When unstrained SiSe2 (Ibam) is measured, the density is 3.65 g/cm³.
Task: estimate the PBEsol result for SiSe₂ [#152] (+1% biaxial strain in the (0001) plane).
Answer: a-axis length 6.028 Å, c lattice constant 7.179 Å, crystal density 4.102 g cm⁻³, mean distance to the closest neighbouring atom 2.305 Å, shortest Se–neighbor distance in the first coordination shell 2.305 Å and distance from Se to its farthest first-shell neighbor 2.312 Å

Q: What does PBEsol give for CuCoSeTe [R3m]?
A: The crystal density is 8.137 g cm⁻³, the mean distance to the closest neighbouring atom is 2.478 Å, the a-axis length is 3.602 Å, the c lattice constant is 17.93 Å and the mean bond length between the Co site and its 6 nearest neighbours is 2.481 Å.